Computed values

We ran r2SCAN+rVV10 on the (0001) face of PbRh$_3$S$_2$Tl [R-3m] and found that its surface energy σ is 0.89 J m⁻².